RuCoNiAl, (100) slab, ≈7 Å thick, Al → Pt substitution at the outermost Al sites
functional: DFT (PBEsol)
density of states N(E) averaged over approximately E_F ± 0.2 eV: 1.542 states/eV per atom
spin polarization near the Fermi level: -32.79 %
largest local magnetic moment (spin contribution): 1.697 μ_B